Computed values

| crystal | space group | system | theory | remark | result | observed |
|---|---|---|---|---|---|---|
| Sb4PI | P4mm | - | optB88-vdW | - | volume per atom 31.0 Å³/atom | - |
| TiWS3Se | P3m1, #156 | - | GFN1-xTB (tight binding) | - | min. optical phonon freq. at Γ (imag. as negative) 15.96 cm-1 | - |
| Ta2O5 | Cm, #8 | uniaxial [001] strain of -0.8% | PBE | - | longest Ta bond length in the first coordination shell 2.280 Å; avg. transverse strain ε_T 0.181 % | - |
| Fe5Co3Ni2 | Cmmm, #65 | - | PBE | - | unit cell dimension a 3.845 Å; unit cell dimension b 19.19 Å; cell parameter along the c axis 3.117 Å; mass per unit volume 8.281 g/cm3; mean distance to the closest neighbouring atom 2.457 Å | - |
| HfO2 | Pa-3, #205 | - | GW (G₀W₀@PBE) | - | calculated bandgap energy 5.43 eV | HfO2 (phase not stated): band gap = 5.8 eV (approximate value) |
| PbSrTi2O6 | Fm-3m, #225 | uniaxial [001] strain of -2% | PET-MAD-S 1.6+D3(BJ) (machine-learned potential) | - | E_strained − E_unstrained 4.311 meV/atom; σ (uniaxial, tension positive) -5.977 GPa | - |
| Sn2SbS2I3 | Cmcm | +1% biaxial strain in the (010) plane | rev-vdW-DF2 | - | calculated direct band gap 0.666 eV | unstrained Sn2SbS2I3 (orthorhombic, Cmcm): band gap = 1.77 eV |
| Cs2HgGeCl6 | Amm2, #38 | uniaxial [001] strain of +1.5% | PET-OMAD-S (machine-learned potential) | - | E_strained − E_unstrained 0.463 meV/atom; σ (uniaxial, tension positive) 0.323 GPa | - |
| Mg2MnMoO6 | P2_1/c, #14 | - | PBE+U | - | net magnetic moment μ 0.50 μ_B/atom | - |
| CdHgAsBr | R3m, #160 | - | PET-OMAD-S (machine-learned potential) | - | ΔE_f -0.21 eV per atom | - |
| tetragonal K2SnBr6 | - | - | PBEsol | doubtful: it includes the strain energy of another functional's geometry | ΔE_f -1.46 eV per atom | K2SnBr6 (phase not stated): formation enthalpy = -1218 kJ/mol (298 K) |
| YSc2InN4 | P4/mmm, #123 | - | PBEsol | - | volume per atom 12.4 Å³/atom | - |